{"compound": "amorphous phase of GeSe2", "system": "reaction Se-Se + HBr → Se-Br + H-Se of one molecule with one Se-Se bond, at one 2.34 Å bond picked as typical, with the attacked Se bonded to 1 Se and 1 Ge, and the leaving Se to 1 Se and 1 Ge at an angle of 102° to the bond, with the molecule beside it, before it reacts", "method": "r2SCAN+rVV10", "remark": "a learned potential made the glass", "internuclear distance r(Se–Se), attacked atom to leaving atom [Å]": 2.34, "Se···Br separation of the attacked centre and the guest molecule's Br [Å]": 4.98, "distance between the attacking molecule's bromine and the transferring hydrogen [Å]": 1.48, "distance d(Se–H) between the leaving and transferred atoms [Å]": 4.98}
{"compound": "amorphous In-Ga mixed oxide with a molar In-to-Ga ratio of 1:5", "system": "O atom (bonded to 3 Ga; 3.85 Å from the defect) at an O vacancy (charge 0; the missing O was bonded to 3 Ga; nearest metals Ga at 1.5 Å, Ga at 2.0 Å, Ga at 2.1 Å, In at 3.5 Å and Ga at 3.7 Å)", "method": "HSE06 on r2SCAN geometries", "remark": "such values missed their lab check; a learned potential made the glass", "electric quadrupole coupling constant C_Q of the O-17 nucleus [MHz]": 6.05}
{"compound": "wz-ZnO with In and compensating vacancies on 8.33% and 4.17% of the cation lattice sites, respectively", "system": "no applied stress, one SQS realization with cell contents Zn42In4O48", "method": "PBEsol", "remark": "not checked against measurements; the gap is narrow, which makes responses unsure", "piezoelectrically stiffened longitudinal sound velocity along the c axis [km/s]": 5.56}
{"compound": "wurtzite zinc monoxide", "system": "Na_Zn-V_O complex, charge 0, spin 1/2, about Cs symmetry, nucleus: Na with 3 O at 2.16 to 2.18 Å, part of the defect, 3.27 Å from the atom with the most spin", "method": "HSE06", "remark": "this charge is never the stable one", "²³Na quadrupolar coupling constant CQ [MHz]": 5.36, "ηQ": 0.17, "net unpaired spin inside the atomic Voronoi polyhedron [electrons]": 0.094, "net s-electron spin within the atom's projector augmented-wave sphere [electrons]": 0.006, "p contribution to the site's PAW-sphere spin magnetisation [electrons]": 0.006}
{"compound": "4H-carborundum", "system": "complex formed by a Cl substitutional on C and a vanadium substitutional on Si, on the quasi-cubic site of C and the quasi-cubic site of Si, net spin 2 μB at charge +2 and 3 μB at charge +1", "method": "DD-r2SCAN", "remark": "the spin is unsure", "E(+2/+1) - E_VBM [eV]": 2.34, "E_CBM - E(+2/+1) [eV]": 1.16}
{"compound": "TS1 for Si-O cleavage of Si(OSiH3)2(OH)-OH (SiO2 cluster model) by H3PO4 + H3O⁺ in aqueous solution", "system": "3 further explicit waters, etchant at 1 mol/L, its parts already together, associative path; at this point: Si-O forms", "method": "B3LYP-D4/C-PCM", "r(Si–O_leaving) [Å]": 1.648, "imaginary frequency magnitude [cm⁻¹]": 102, "incipient Si–O bond length [Å]": 2.123, "angle of the bond being formed to the leaving-group bond [degrees]": 87}
{"compound": "hydroxylated (101) face of α-cristobalite SiO2 with 4.9 OH nm⁻² present as single silanols", "system": "band of the O-H stretch of OH bonded to Hf (the 2nd highest in wavenumber of 3 such; one mode per cell) at the reacting site before the step Hf-O-H* + Zr(NMe2)4 → Hf-O-Zr(NMe2)3* + HNMe2 (earlier: HfCl4 binds at O-H and loses Cl as HCl, then H2O replaces the grafted group's Cl with OH, releasing HCl (three times)), 1.6 nm² supercell", "method": "PBEsol", "remark": "such values missed their lab check in r2SCAN+rVV10", "harmonic frequency ω [cm⁻¹]": 3752}
{"compound": "interstitial hydrogen near the interface between amorphous SiO2 and monolayer MoS2", "system": "z = 7.7 Å into a-SiO2 (z = 0 at interface 2), nearest bonded atoms 1 O at q = +1 and 1 Si at q = -1", "method": "HSE06+D3(BJ)", "remark": "one site in one model; one charge is only metastable; this method missed its lab check; includes rebonding", "ΔQ = (Σ mi ΔR_i²)^½ between charge states +1 and 0 [amu^½ Å]": 10.4}